formula	space group	case	method	remark	formation energy [eV]
ordered ScAs0.5Sb0.5	P63/mmc, No. 194	As_Sb[0], 32-site supercell, all Δμ = 0 relative to the elemental phases	PET-MAD-S 1.6 (machine-learned potential)	-	-0.62
ScHf2NiCu2Al3	Amm2, No. 38	Va_Cu[0], 36-site supercell, all Δμ = 0 relative to the elemental phases	DFT-HSE06	doubtful: it includes the strain energy of another functional's geometry	1.64